Simulation summary

1. Zr-doped anatase TiO2 (2 Zr replacing Ti per 8 f.u.), one quasi-random arrangement, no external stress, P-1 space group, axes of the anatase parent cell with a ≤ b, single-domain fixed-cell response at 0 K: r2SCAN+rVV10 with PBEsol's Born charges and ε∞ (remark: this method missed its lab check) εr along a between E = −1 and +1 MV/cm 92.2, Pa(1 MV/cm) − Pa(0) 8.07 μC cm⁻², energy storage density at 1 MV/cm along the a axis 3.91 J/cm³
2. clean RuAl(110) with adsorbed PH3, not dissociated, surface concentration 1.00E14 cm-2: rev-vdW-DF2 (remark: at best metastable, as a reacted form is lower in r2SCAN+rVV10) shortest bond from adsorbate P to surface Ru 2.30 angstrom
3. pristine AlN(10-10), etch step COF2(g) → COF (on 1 Al and 1 N) + F (on 1 Al) (COF2 breaking its C-F bond), computational cell spanning 0.93 nm² in the surface plane: HSE06-D3(BJ)//r2SCAN+rVV10 theoretical initial thin-slab band gap including surface states 3.89 eV, vacuum-referenced highest occupied eigenvalue of the slab prior to the step -6.34 eV, vacuum-referenced lowest unoccupied eigenvalue of the slab prior to the step -2.45 eV, theoretical electronic gap of the thin slab model with surface-bound products, counting surface states 3.98 eV
4. AsH3 adsorbed on the bare (0001) facet of Co, not dissociated, surface concentration 1.19E14 cm-2: rev-vdW-DF2 (remark: the same calculation in r2SCAN+rVV10 missed its lab check; at best metastable, as a reacted form is lower in r2SCAN+rVV10) adsorption energy, defined as E(adsorbate/surface) − E(surface) − E(free adsorbate) -0.96 eV
5. Si(100)-(2×1) passivated with one H per dimer atom (two per dimer), etch step (*Si)2Si(OH)2 + H2O(g) + NH3(g) → (*Si)Si(OH)3 + *SiH + NH3(g) (H2O breaking the Si-Si back bond, with NH3 as the proton's relay; once the site has reacted with 1 H2O), simulation cell with a 1.18 nm² cross-section parallel to the surface: r2SCAN+rVV10 (remark: not checked against measurements) ΔEco-ads of the two molecules prior to reaction (negative means binding) -1.05 eV, energy change of reaction, separated reactants to products after desorption -0.84 eV, ΔE_rxn (separated reactants → separated products, most favourable site found) -0.91 eV, reaction energy before product desorption, relative to the separated reactants -1.38 eV, desorption energy (E_des) of the gas-phase product 0.54 eV
6. (110) face of copper with one hafnium atom incorporated substitutionally in its first atomic layer: rev-vdW-DF2 height of the hafnium atom over the uppermost atoms of the pristine surface 0.26 angstrom, off-centre displacement of the hafnium atom 0.26 angstrom, minimum Hf–Cu interatomic distance 2.62 angstrom, Bader net atomic charge Q(Hf) 1.20 e, maximum displacement of the host atoms 0.05 angstrom
7. β-N4Si3 (P6_3/m, hexagonal), hydrogen interstitial paired with a missing nitrogen atom, charge -2, on the N site with 3 Si at 1.73 to 1.74 Å, atom: N with 3 Si at 1.69 to 1.95 Å, 2.5 Å from the defect: r²SCAN ground-state Bader charge of N -2.27 e, defect-induced change in the Bader charge on nitrogen 0.04 e
8. orthorhombic Al6Re (Cmcm, orthorhombic), aluminum antisite on the rhenium site: PBEsol + dilute-defect thermodynamics with r2SCAN vibrations (remark: not checked against measurements) log₁₀ of the thermal-equilibrium defect concentration per lattice site at 400 °C at exact stoichiometry -10.7, log10 ceq (per lattice site) at 400 °C, Al-rich by 0.2 at.% -2.7, log10 ceq (per lattice site) at 400 °C, Re-rich by 0.2 at.% -19.7